r2SCAN shifted to the HSE06 gap gives tetragonal RbK2TcO4 (I-42m, #121) a refractive index at long wavelengths of 1.85, an electronic permittivity of 3.43, a refractive index at 589 nm of 1.92, a birefringence at long wavelengths of 0.133, a birefringence at 589 nm of 0.150 and an onset of direct absorption at 1 per μm of 2.54 eV.